conversion of adsorbed Ir(CH2CHCH2) and adsorbed oxygen into adsorbed Ir(CH2CHCH) and adsorbed OH on Ir(100) | harmonic transition-state theory on optB88-vdW//rev-vdW-DF2 (remark: the same calculation in rev-vdW-DF2 missed its lab check on barriers) | log10 of the forward rate constant in s⁻¹ at 200 °C, per site at unit coverages 4.8 | log10 of the forward rate constant in s⁻¹ at 300 °C, per site at unit coverages 6.1 | log10 of the forward rate constant in s⁻¹ at 400 °C, per site at unit coverages 7.1 | base-10 logarithm of the per-site reverse rate constant in s⁻¹ at 300 °C and unit coverages 4.3
reaction Rh(C2H4)2(Cp)* + H* → Rh(C2H4)2* + CpH* on Rh(211) precovered with 11.2 H per nm², 1.78 nm² cell | harmonic transition-state theory on rev-vdW-DF2 (remark: this method missed its lab check on clean surfaces' barriers; an adsorbate's ring lies on the surface, and has nearly left its metal; an adsorbed state may be short-lived; only an estimate, as no saddle converged; may be too fast, as any rise to the separated fragments isn't counted) | log10 of the forward rate constant in s⁻¹ at 200 °C, per site at unit coverages 6.6 | log10 of the forward rate constant in s⁻¹ at 300 °C, per site at unit coverages 7.9 | log10 of the forward rate constant in s⁻¹ at 400 °C, per site at unit coverages 8.8
reaction Al(C2H5)2(acac)* → Al(C2H5)2* + acac* on Al/Cu-terminated η2-CuAl(001) (axes b < c < a), acac: acetylacetonate | harmonic transition-state theory on RPBE//rev-vdW-DF2 (remark: no saddle, and the path may rise further) | lg(k_fwd/s⁻¹) at 200 °C 2.1 | lg(k_fwd/s⁻¹) at 300 °C 4.2 | lg(k_fwd/s⁻¹) at 400 °C 5.7 | base-10 logarithm of the per-site reverse rate constant in s⁻¹ at 300 °C and unit coverages 4.5 | log10 of the reactive sticking probability at 300 °C -14.2
CH3CHCH2* → CH2CHCH2* + H* elementary reaction on Si-terminated IrSi ((011) facet, axes b < a < c) with an Cl precoverage of 5.1 per nm², 1.57 nm² cell | harmonic transition-state theory on RPBE//rev-vdW-DF2 (remark: the layer rearranges into a higher form than its reference, and a lower one may exist; the reactant is unbound in this method, so this means little) | lg(k_fwd/s⁻¹) at 200 °C 8.7 | lg(k_fwd/s⁻¹) at 300 °C 9.5 | lg(k_fwd/s⁻¹) at 400 °C 10.0
elementary step HCOOH* → HCOO* + H* on F-covered Ru(0001) with 11.8 preadsorbed F atoms per nm², 1.02 nm² cell | harmonic transition-state theory on r2SCAN+rVV10//rev-vdW-DF2 (remark: the same calculation in rev-vdW-DF2 missed its lab check on clean surfaces' barriers) | lg(k_fwd/s⁻¹) at 200 °C -4.2 | lg(k_fwd/s⁻¹) at 300 °C -1.3 | lg(k_fwd/s⁻¹) at 400 °C 0.7 | base-10 logarithm of the per-site reverse rate constant in s⁻¹ at 300 °C and unit coverages 7.0 | log10 of the reactive sticking coefficient at 300 °C, neglecting site blocking by the layer -6.0
the reaction MoO2I2* → MoO2I* + I* on Mo(321) precovered with 12.6 NH per nm², 1.11 nm² cell | harmonic transition-state theory on RPBE//rev-vdW-DF2 (remark: it may split as it lands; may be too fast, as any rise to the separated fragments isn't counted) | lg(k_fwd/s⁻¹) at 200 °C 8.5 | lg(k_fwd/s⁻¹) at 300 °C 9.2 | lg(k_fwd/s⁻¹) at 400 °C 9.8
the reaction Pt(CH3)2(cod)* + O* → Pt(CH2)(CH3)(cod)* + OH* on Pt(111), cod: 1,5-cyclooctadiene | harmonic transition-state theory on RPBE//rev-vdW-DF2 (remark: a lower path, on which other bonds change too, may exist; a much lower path may exist) | log10 of the forward rate constant in s⁻¹ at 200 °C, per site at unit coverages -0.5 | log10 of the forward rate constant in s⁻¹ at 300 °C, per site at unit coverages 1.9 | log10 of the forward rate constant in s⁻¹ at 400 °C, per site at unit coverages 3.6
the reaction Co(CO)3(NO)* → Co(CO)2(NO)* + CO* on Co/Si-terminated CoSi2(110) | harmonic transition-state theory on optB88-vdW//rev-vdW-DF2 (remark: the same calculation in rev-vdW-DF2 missed its lab check on barriers; a bond is so stretched that an adsorbate may be little more than its pieces; a ligand is bound by another atom than usual; the barrier may be far too high, as the path may not begin at the reactant's lowest pose; it probably has a faster way to split; the saddle is mainly another motion than the bond's breaking) | lg(k_fwd/s⁻¹) at 200 °C 7.3 | lg(k_fwd/s⁻¹) at 300 °C 8.3 | lg(k_fwd/s⁻¹) at 400 °C 9.0